Calculated properties

- Ti-for-N substitution at one site 0.8 Å below the N-terminated epsilon-TaN(10-11) surface, Ti displaced from the lattice site after relaxation: rev-vdW-DF2 shortest Ti–Ta distance 2.68 Å